gamma-Nb4N3 was studied in HSEsol, where its density of states within about 0.4 eV of the Fermi energy equals 0.304 states/eV per atom.